Computed values

HfZrNi2Cu2Al2 in P-4m2, no. 115 by r²SCAN -> ρ × λ (worst axis) 16.9 ×10⁻¹⁶ Ω m²